At the G0W0 with spin-orbit coupling level, K2SnSi3O9·H2O [P2_1/c, No. 14] shows a calculated band gap of 7.56 eV. At the DFT-r2SCAN level, Sc2H2S [P-3m1, No. 164] shows a cell volume per atom of 12.4 A^3/atom. According to r2SCAN+D4, SbOF(001) [P2_12_12_1, No. 19] has a surface formation energy of 0.14 J m-2. According to r2SCANh, Bi2O3 [C2/c, No. 15] has a calculated E_g (direct) of 3.91 eV and a crystal density of 9.43 g cm⁻³. Experimentally, Bi2O3 (α (bismite), P21/c) has a density of 9.37 g/cm³ (calculated from unit cell, X-ray density). Experimentally, Bi2O3 (β, tetragonal, P-421c) has a band gap of 2.58 eV.